DFT results

r2SCAN run on V₃Fe₅ in No. 65 finished: Drude plasma frequency = 4.46 eV, rms Fermi velocity ⟨v_F²⟩^(1/2) = 4.00 ×10⁵ m/s, ρ0λ product = 10.7 ×10⁻¹⁶ Ω m², smallest intraband plasma frequency = 4.08 eV, largest principal plasma frequency = 4.66 eV, ρλ product along the best axis = 9.44 ×10⁻¹⁶ Ω m²
r2SCAN run on Ni4RhCu3 in P2/c finished: Drude plasma frequency = 4.49 eV, rms Fermi velocity ⟨v_F²⟩^(1/2) = 3.17 ×10⁵ m/s, ρ0λ product = 11.1 ×10⁻¹⁶ Ω m², smallest intraband plasma frequency = 4.35 eV, largest principal plasma frequency = 4.73 eV, ρλ product along the best axis = 9.27 ×10⁻¹⁶ Ω m²